Q: What does derived from a calculation of effective masses (r2SCAN on HSE06+D3's structure, without spin-orbit coupling) give for gallium oxychloride (Pca2_1)?
A: The average intralayer effective mass of electrons at the r²SCAN level is 0.41 m_0.

Q: What does r²SCAN give for MgZn3S4 (P-43m)?
A: The heat of formation is -1.14 eV atom⁻¹.

Q: What does r²SCAN give for YSr2SbO6 (R-3)?
A: The calculated band gap is 4.77 eV.

Q: What does r²SCAN give for PtThP (P-6m2)?
A: The crystal density is 12.40 g/cm^3, the E_compound − E_competing phases is -33 meV/atom, the cohesive energy per atom is 6.50 eV atom⁻¹ and the D(EF) is 0.68 per eV per atom.

Task: estimate the r2SCAN with independent particles and HSE06's gap, at long wavelengths result for BaHfN2 (P4/nmm).
Answer: static birefringence Δn (IPA) 0.113 and static refractive index in the independent-particle approximation 2.49

Task: estimate the Boltzmann equation in r2SCAN result for rubidium tellurate (P4_122) (temperature: 300).
Answer: r2SCAN direction-averaged lattice thermal conductivity κL at 300 K 0.85 W m⁻¹ K⁻¹, smallest principal value of the lattice thermal conductivity tensor at 300 K from the Boltzmann transport equation with r²SCAN 0.60 W m⁻¹ K⁻¹, max-to-min anisotropy ratio of the phonon thermal conductivity at 300 K from r²SCAN BTE calculations 2.28, average phonon linewidth-to-frequency ratio at 300 K from the Boltzmann transport equation with r2SCAN 3.0 % and ratio of coherence conductivity κc to total lattice thermal conductivity κL at 300 K (BTE with the r2SCAN functional) 24 %

Task: estimate the r²SCAN result for Cd3ZnGe4O12 (R3).
Answer: crystal density 6.70 g/cm^3, E_compound − E_competing phases 23 meV/atom and cohesive energy per atom 4.37 eV atom⁻¹

Q: What does r²SCAN give for CaPd3Tl2 (P6mm)?
A: The r2SCAN plasma frequency is 5.05 eV, the ρ(300 K) for 8 nm × 8 nm wire from r2SCAN is 11.2 μΩ cm, the Ziman resistivity ρe-ph at T = 77 K (r²SCAN) is 1.90 μΩ cm, the r2SCAN phonon-limited TCR at 300 K is 0.34 % per K, the τ_Drude (300 K, r2SCAN) is 21.5 fs and the ratio of the largest to the smallest principal resistivity is 6.61.

Q: What does r²SCAN give for InHgLu (P6_3mc)?
A: The atomic volume is 23.9 Å³/atom.

Experiment gives Au0.5Pt0.5 (alloy) a resistivity of 43.5 μΩ cm (quenched single-phase solid solution, approximate maximum near 50% Au).
Q: What does r²SCAN give for AuPt (P4/mmm)?
A: The resistivity ρ at 300 K is 5.3 μΩ cm.

Q: What does r²SCAN give for MgKBS3 (P2_13)?
A: The atomic volume is 24.0 Å³/atom.

Task: estimate the r²SCAN result for Sn12As2P7 (P3m1).
Answer: mean interband contribution to Im ε between 800 and 2500 nm 73.9, average C_abs/V of a small sphere in water (λ = 700–1350 nm) 3.2 μm² per μm³ and average C_abs/V of a small sphere in water (λ = 400–700 nm) 8.3 μm² per μm³